MS-PBEl run on Li5CoSeO2 (P4/mmm) (remark: doubtful) finished: harmonic mean of the directional hole effective masses = 3.222 m_e
DFT-PBEsol run on Zr4CrMn3 (P4/mmm) (remark: doubtful) finished: computed band gap E_g = 0.00 eV
PET-MAD-S 1.6 (machine-learned potential) run on RbLiHgTe2 (I-4m2) (remark: without LO-TO splitting) finished: top zone-centre optical mode = 254 cm^-1
DFT (LDA) run on TiNbMo6 (P4/mmm), [110], [001] shear strain component = +1.5% finished: density of states within about 0.2 eV of the Fermi energy = 0.616 states/eV per atom
LAK run on ZrNbO4 (R-3m), +2% strain along the [0001] axis, no transverse cell relaxation finished: computed band gap E_g = 0.00 eV
BEEF-vdW run on Y4HfN5 (I4/m) finished: average volume per atom = 14.0 Å³/atom
DFT-PBEsol run on VMnCoPd (Pmmm) (remark: doubtful) finished: computed band gap E_g = 0.00 eV
DFT-r2SCAN run on iron oxychloride, ultrathin sheet (remark: not the ground state) finished: largest single-site spin moment (m_max) = 4.114 μB
DFT-r2SCAN run on Ca5Au4Mg (P4/mmm), +2.4% uniaxial strain along [001], other dimensions held finished: ⟨d_NN⟩ = 3.169 angstrom, d_min(Au–first shell) = 3.101 angstrom, distance from Au to its farthest first-shell neighbor = 3.179 angstrom
PBE0-1/3 run on silicon diselenide (P21/c), -1% uniaxial deformation along [010] finished: computed direct gap E_g,dir = 4.512 eV
vdW-DF run on ZrGeO4 (I41/a) (remark: doubtful) finished: harmonic mean of the directional hole effective masses = 1.555 m_e
DFT-PBEsol run on MnNi4Ge6 (I-42m) (remark: without LO-TO splitting) finished: top zone-centre optical mode = 314 cm^-1
r²SCAN+rVV10 run on C6H4ClN3 (P-1), under 1.5 GPa pressure (remark: doubtful) finished: harmonic mean of the directional hole effective masses = 3.363 m_e
DFT-r2SCAN run on ScRhIn5 (P4/mmm), -0.5% uniaxial deformation along [100] finished: average volume per atom = 21.8 Å³/atom
DFT-r2SCAN run on AgAu5In4Sb4 (P-1), biaxial ε_∥ = +0.5%, (100) plane finished: average volume per atom = 24.2 Å³/atom
SevenNet-l3i5 (machine-learned potential) run on MgLaNi2Ga2 (P-3m1), biaxial ε_∥ = +1.6%, (0001) plane finished: average volume per atom = 18.5 Å³/atom